{"formula": "BaW2O6", "sg": "C2/m, no. 12", "xc": "r2SCAN+U", "site moments (W) [μB]": 0.45}